A (0001) slab of Sc$_{2}$Fe$_{3}$Si (space group P6$_{3}$/mmc) was studied in r2SCAN, where its electron work function equals 3.40 eV.
Nb(110) (Im$\bar{3}$m) on BeO(11$\bar{2}$0) (P6$_{3}$mc) was studied in r2SCAN+rVV10 (remark: this method failed a lab check: work of separation), where its work of separation equals 1.30 J m-2.